Computed values

| crystal | space group | method | remark | result |
|---|---|---|---|---|
| Li$_2$EuSiS$_4$ | I-42m | r2SCAN | - | E$_f$ -1.56 eV/atom |
| rhombohedral NdOF | - | r2SCAN | 4f moments left out | net magnetic moment μ 0.00 Bohr magnetons per atom |
| Ca$_2$PbI$_6$ | P-31m | rev-vdW-DF2 | - | atomic volume 40.9 Å^3/atom |
| BaCaNi$_2$Si$_2$ | Pmc2$_1$ | r2SCAN | - | crystal density 4.42 g/cm3; energy above the lowest-energy combination of other phases 38 meV per atom; E$_{coh}$ 4.32 eV/atom; density of states at the Fermi level 0.62 per eV per atom |